We ran PBEsol+D3 on a neutral Zn vacancy (site 1 of 5) in HgZn5Se6 (P1) (24-atom cell) and found that its calculated widest DOS gap near the Fermi level E_F is 0.833 eV and its calculated occupied-unoccupied gap is 0.000 eV.
When a (100) slab of tetragonal Ni2PtTi2 (P4/mbm, no. 127) (slab thickness = 6.7 Å) is calculated with PBEsol, the surface formation energy is 2.53 J/m².
When a neutral C interstitial in Ba3Rh2BiO9 (P-3m1) (30-atom cell, from the pure elements) is calculated with HSE06 (remark: doubtful: it includes the strain energy of another functional's geometry), the formation enthalpy is -1.84 eV.
When a Ta dopant on an Y site (Ta(Y)) in hexagonal CuPt3Y2 (P6_3/mmc, no. 194) (site fraction 1/12) is calculated with AM05 (remark: doubtful: it includes the strain energy of another functional's geometry), the energy of substitution is 2.60 eV.
We ran HSE06 on a (010) slab of monoclinic ZnSc6Se5 (C2/m, no. 12) (slab thickness = 5.7 Å) (remark: doubtful: it includes the strain energy of another functional's geometry) and found that its surface formation energy is 0.92 J/m².
We ran vdW-DF-C09 on a (11-20) slab of hexagonal Ni5Pd (P-6m2, no. 187) (slab thickness = 6.3 Å) and found that its calculated energy band gap is 0.00 eV.
When the (010) surface of Fe3Si4 (C2/m) (9.0 Å film) is calculated with HISS, the calculated energy band gap is 0.00 eV.
When Hg substituting for Al (site 2 of 6) in GaAl6NP6 (Cm) (1 in 18) is calculated with PET-OMAD-S (machine-learned potential), the energy of substitution is 2.07 eV.
We ran SG4 on P substituting for Te (site 1 of 3) in Pt3PdTe8 (C2/m) (1 in 24) and found that its density of states N(E) averaged over approximately E_F ± 0.4 eV is 0.401 states/eV per atom.
When triclinic SnAl2Si3O11 (P1, no. 1) is calculated with r²SCAN+D3(BJ), the mass density is 3.203 g/cc, the mean nearest-neighbor separation is 1.663 Å, the lattice constant a is 5.234 Å, the unit-cell parameter b is 5.262 Å, the lattice constant c is 9.402 Å and the average distance from Si to its 4 nearest neighbors is 1.626 Å.
When CdHg3O4 (Pm) is calculated with rev-vdW-DF2, the calculated energy band gap is 0.43 eV.
When tetragonal AlNi2Ti2 (P4/mbm, no. 127) is calculated with r²SCAN+rVV10, the density of states N(E) averaged over approximately E_F ± 0.4 eV is 0.614 states/eV per atom.